Computed values

β-trisilicon tetranitride (P63/m), interstitial silicon, charge +1, S6 symmetry
functional: HSE06 at r2SCAN's lattice
mean Si–N distance (defect Si to 6 N neighbours): 2.520 Å